- Ni₂Si (nickel silicide) [P6̄2m], (112̄1)-oriented surface, terminated by Si over Ni: r2SCAN work function 5.00 eV [lab value: Ni2Si (Pnma): work function 4.9 eV]
- U₃Si (uranium silicide) [I4/mcm], (1 0 1)-oriented surface, terminated by U over USi: r2SCAN γ_surf 1.55 J/m2
- AgNTe2 [Cmmm], (110) surface, ending in half a plane of Te over Ag, pattern: 2 of 2 that end so: r²SCAN+rVV10 γ_surf 0.35 J/m2
- brannerite-type CuV₂O₆ [C2/m], (1 1 0)-oriented surface, terminated by O over O and V, from the bulk band edges: r2SCAN CBM depth below vacuum 6.04 eV
- Sc₂S₃ (scandium sulfide) [P1̄], O replacing S, Wyckoff position 2i (0.34, 0.62, 0.12), at the chemical potential limit that most favours the defect: r²SCAN with HSE06 band edges formation energy (E_F = E_g/2) 0.84 eV
- SrMg₄Au intermetallic [Pmma], (0 0 1)-oriented surface, terminated by Sr over 2 Mg: r2SCAN work function 2.68 eV
- Sc₃AlO₆ (scandium aluminum oxide) [R3̄], (101̄1)-oriented surface, terminated by half a plane of Sc over O and O, from the bulk band edges: r2SCAN valence band maximum below the vacuum level 6.02 eV
- TmNiBi [F-43m], (111) surface, ending in Bi over Ni, from the bulk band edges: HSE06 (remark: 4f levels left out) valence band maximum below the vacuum level 4.68 eV